Calculated properties

| crystal | space group | lab value | method | computed energy gap [eV] |
|---|---|---|---|---|
| KBrF6 (potassium hexafluorobromate(V)) | R-3m, #166 | - | GW (G0W0 from r2SCAN) | 7.08 |
| chalcopyrite CdSnP2 | I-42d | band gap = 1.14 eV | r2SCANh | 1.28 |
| cubic perovskite barium lithium fluoride | - | band gap = 9.8 eV | hybrid DFT (HSE06) | 8.78 |
| Cs2CuMnCl6 | I4/mmm | - | DFT (PBE) | 0.48 |
| Ag4 Ba1 Se2 Te1 | R-3m, #166 | - | r2SCAN+rVV10 | 0.00 |
| Br6 Ca2 In1 Rb1 | Pmn2_1, #31 | - | hybrid DFT (HSE06) | 4.25 |
| Ba1 F6 Te1 | R-3m, #166 | - | hybrid DFT (HSE06) | 5.12 |
| LuBiO2Se | P21/m | - | HSE06+D3 | 2.67 |
| ordered ThSe1.5S0.5 | Pmc2_1, #26 | - | hybrid DFT (HSE06) | 1.16 |
| ordered Cs0.8Rb0.2Au | P4/m, #83 | - | HSEsol | 0.85 |
| Ca3 O6 Os1 | P2_1/c, #14 | - | DFT (r2SCAN) | 0.21 |
| BeSiN2 (beryllium silicon nitride) | Cm, #8 | - | hybrid DFT (HSE06) | 5.50 |